Compound  Space group  Case  Functional  Remark  E<sub>form</sub> (E<sub>F</sub> at midgap) [eV]  Defect charge state q (E<sub>F</sub> at midgap) [e]
InAl<sub>7</sub>N<sub>8</sub>  Cm, monoclinic  Cl interstitial (Cl<sub>i</sub>), ordered structure, atoms exchanged with the bulk elements  r²SCAN with HSE06 band edges  a lower state may be missing; not converged with the cell's size; not checked against measurements  5.09  1
cubic SrTiO3  Pm-3m  interstitial Mg, with the pure elements as reservoirs  r²SCAN with HSE06 band edges  a lower state may be missing; not checked against measurements  -0.19  2